Computed values

formula & case & theory & remark & initial-state indium 1s core-electron binding energy minus its mean value in the film without defects [eV] & initial-state indium 1s core-electron binding energy minus that of the same atom without the defect [eV] \\
\hline
amorphous In2O3 & In atom (bonded to 5 O; to 6 O without the defect; 2.81 Å from the defect) at an O vacancy (charge 0; the missing O was bonded to 4 In; nearest metals In at 2.0 Å, In at 2.1 Å, In at 2.3 Å, In at 2.8 Å and In at 3.4 Å) & r2SCAN & not checked against measurements; a learned potential made the glass; the structure isn't a minimum in HSE06; it may ionize in a larger cell; with the core hole its sign may differ & 0.14 & 0.19 \\
amorphous InGaZnO_x (In/Ga/Zn molar ratio 2/1/1) & In atom (bonded to 6 O; to 7 O without the defect; 2.37 Å from the defect) at an O vacancy with one H 3.4 Å away (charge -1; as H on metal; the missing O was bonded to 3 In and 1 Zn; the metals nearest to the vacant site are Ga at 1.6 Å, In at 1.7 Å, In at 2.4 Å, Zn at 3.0 Å and In at 3.6 Å) & r2SCAN & not checked against measurements; a learned potential made the glass; metals trap two of the electrons, and in HSE06 such forms are almost never as stable as charge +1; without the cell's charged background, about 0.2 eV higher per unit of positive charge; with the core hole its sign may differ & -0.33 & -0.10 \\